First-principles data

[CHGNet 0.3.0 (machine-learned potential)] B6As5Sb (Cm, monoclinic), under biaxial strain of -2% in the (001) plane: strain energy Es = 5.344 meV/atom, mean in-plane normal stress in the tension-positive convention = -2.765 GPa
[LDA (VWN)] Pb5Ge2Sn3 (Imm2, orthorhombic): near-Fermi-level density of states (DOS, window half-width ≈ 0.2 eV) = 0.225 states/eV per atom
[MACE-MPA-0 (machine-learned potential)] NiPdRh4 (Amm2, orthorhombic): cell volume per atom = 13.9 A^3/atom
[TM] HfTiN2 (R-3m, rhombohedral), pressurized to 2 GPa: near-Fermi-level density of states (DOS, window half-width ≈ 0.2 eV) = 0.391 states/eV per atom, ⟨vF⟩ = 6.538 10⁵ m/s
[DFT-PBEsol] MoHf4Ge3 (I4/mcm, tetragonal) (remark: without LO-TO splitting): top zone-centre optical mode = 274 1/cm
[DFT-PBEsol] Ag4Cu5 (I4/m, tetragonal), with the lattice vectors of Pd5Ag4: near-Fermi-level density of states (DOS, window half-width ≈ 0.2 eV) = 0.318 states/eV per atom
[DFT-r2SCAN] Pb2Zn2SSe2Te (Amm2, orthorhombic): median of the optical transition energies = 3.939 eV
[r2SCANh] AlLa4SiNO8 (P21/c, monoclinic): theoretical Eg = 4.88 eV
[DFT-HSE06] scheelite-type WBaO4, initially C2/c (remark: doubtful: a label or description may not fit the structure that was computed): theoretical Eg = 6.23 eV
[DFT-PBEsol] FeRb2F5 (P4/mmm, tetragonal): largest local spin magnetic moment μ_spin = 4.060 μ_B [experimental value: FeRb2F5 (Pnma): ordered moment 3.5 μB (for Fe, extrapolated to 0 K)]
[DFT-r2SCAN] MnPt2Co3 (C2/m), +1.5% uniaxial strain along [010]: near-Fermi-level density of states (DOS, window half-width ≈ 0.2 eV) = 0.684 states/eV per atom, spin polarization P close to the Fermi level = -55.01 %, largest local spin magnetic moment μ_spin = 3.822 μ_B
[DFT-PBEsol] LaSeH (P-6m2), on the lattice of LuSeH: absorption edge at α = 10 μm⁻¹ = 2.986 eV, optical reflectivity at a wavelength of 589 nm = 31.28 %, 589 nm refractive index = 3.538, 589 nm extinction coefficient = 0.011, 193 nm refractive index = 1.854, 193 nm extinction coefficient = 1.605
[M06-HF] GaInAg2O4 (P-3m1, trigonal): theoretical Eg = 9.50 eV
[r2SCAN+D3(BJ)] ZrHf4S6Se4 (P3m1, trigonal): cell volume per atom = 23.4 A^3/atom
[DFT-PBEsol] Ti2CuSb3 (P-4m2, tetragonal): near-Fermi-level density of states (DOS, window half-width ≈ 0.2 eV) = 0.773 states/eV per atom, modulus of rigidity (Hill average) = 58.53 GPa, aggregate Young's modulus Y (VRH) = 148.3 GPa, C11 = 167.3 GPa, C12 = 89.25 GPa, C13 = 66.07 GPa
[DFT-r2SCAN] Cd3STe2 (Imm2), -3% biaxial strain in the (001) plane: electron effective mass = 0.10 mₑ
[r2SCAN+rVV10+SOC] Ir2Nb3Zr3 (Pmm2, orthorhombic), +1.12% shear deformation between [100] and [001]: near-Fermi-level density of states (DOS, window half-width ≈ 0.2 eV) = 0.797 states/eV per atom
[DFT-r2SCAN] Ag2SiS3 (P21/c, monoclinic), under biaxial strain of +3% in the (001) plane: distance from S to its farthest first-shell neighbor = 2.182 angstrom, lattice strain perpendicular to the (001) planes = -3.494 %
[DFT-PBEsol] Pd2La3 (I4/mmm, tetragonal): near-Fermi-level density of states (DOS, window half-width ≈ 0.2 eV) = 1.055 states/eV per atom
[DFT-PBEsol] GdLa6Se8 (Fm-3m, cubic), under biaxial strain of -1.2% in the (001) plane: near-Fermi-level density of states (DOS, window half-width ≈ 0.4 eV) = 0.806 states/eV per atom, largest local spin magnetic moment μ_spin = 6.875 μ_B, strain energy Es = 4.653 meV/atom, mean in-plane normal stress in the tension-positive convention = -2.246 GPa
[M06-SX] Al5Ga3P7As (R3m, rhombohedral): theoretical Eg = 2.15 eV
[rMS-RPBEl] Au4Mo (C2/m, monoclinic): near-Fermi-level density of states (DOS, window half-width ≈ 0.4 eV) = 0.668 states/eV per atom, largest local spin magnetic moment μ_spin = 1.708 μ_B
[vdW-DF-C09] PdKCsSi2 (P-6m2, hexagonal) (remark: doubtful): harmonic mean of the directional hole effective masses = 0.745 mₑ
[DFT-r2SCAN] Co2Y4Mg3 (P2/m, monoclinic), -0.75% uniaxial strain parallel to [100]: theoretical Eg = 0.00 eV